## Ag4Al3GaTe8 [Cm]
r²SCAN results
volume: 31 Å^3/atom

## ZnZrMg [P4/nmm, #129]
PBEsol results
volume: 19 Å^3/atom

## NbRbP2O8 [C2/m, #12]
PET-OMAD-S (machine-learned potential) results
remark: without LO-TO splitting
highest phonon wavenumber at q = 0 (without LO–TO splitting): 1243 cm^-1

## HoSeH [P-6m2, #187]
BEEF-vdW results
remark: not the ground state
mean density of states in a window of roughly ±0.2 eV centred on E_F: 1.872 states/eV per atom
average electron speed at the Fermi level: 0.588 10⁵ m/s
spin polarization near E_F: -89.19 %
maximum site-projected spin moment: 3.680 μB

## silicon mononitride (SiN) [Pnnm, #58], at 8 GPa
HSE06 results
volume: 12 Å^3/atom

## Au2MgSiS4 [I-42m, #121]
PBEsol results
CBM effective mass: 0.12 mₑ

## Na3SbS4 [I-43m]
PBEsol results
lowest Γ-point phonon frequency excluding acoustic modes (imaginary reported as negative): 66.55 cm^-1
relative permittivity ε_r (electronic contribution, averaged over directions): 5.056
n_∞ (orientational average): 2.249
birefringence n_∥ − n_⊥ relative to the optic axis: 0.000

## Al4B3P3As4 [R3m]
HSE06 results
calculated band gap E_g: 1.2 eV

## vanadium(III) oxide chloride (VOCl), two-dimensional (2D) nanosheet
HSEsol results
maximum site-projected spin moment: 1.871 μB

## AuNaCaGeS4 [C2, #5], -1.5% biaxial strain in the (010) plane
r²SCAN results
hole effective mass (harmonic mean over directions): 0.903 mₑ
strain energy: 2.873 meV per atom
mean in-plane normal stress in the tension-positive convention: -1.295 GPa

## Ge2HfZrO6 [Pm]
SOGGA11-X results
calculated band gap E_g: 6.6 eV

## BaPd2Zn [Pmmn]
TM results
remark: doubtful
mean density of states in a window of roughly ±0.2 eV centred on E_F: 0.414 states/eV per atom